Calculated properties

ordered Al0.5In0.5B3N3P in No. 5 by r2SCAN+D3(BJ) -> energy of formation -0.57 eV/atom
CsBaTeF in No. 129 by vdW-DF3-opt2 -> energy of formation -2.21 eV/atom
BeZnSe2 in No. 26 by HSE06 -> energy of formation -0.88 eV/atom
RuRh2Pt in No. 139 by r2SCAN+SOC (remark: doubtful: it includes the strain energy of another functional's geometry) -> energy of formation -0.01 eV/atom
ScFe2CP in No. 63 by PET-OMat-S (machine-learned potential) -> energy of formation -0.74 eV/atom
Pb5SnSeS5 in No. 6 by PBEsol -> energy of formation -0.53 eV/atom
TiZn in P4/mmm by LDA (remark: doubtful: it includes the strain energy of another functional's geometry) -> energy of formation -0.22 eV/atom
Bi2STeI2 in Pm by r2SCAN+D3(BJ) -> energy of formation -0.57 eV/atom
Ba2CN2Br2 in No. 12 by r2SCAN+SOC -> energy of formation -1.72 eV/atom
ordered Hg0.2Zn0.8Se0.4S0.4Te0.2 in No. 6 by optB88-vdW (remark: doubtful: it includes the strain energy of another functional's geometry) -> energy of formation -0.65 eV/atom
Li2RuBr6 in No. 162, 2D sheet, 1 layer by rVV10 -> energy of formation -1.05 eV/atom
Mg2Ru2P in No. 127 by r2SCAN+SOC -> energy of formation -0.47 eV/atom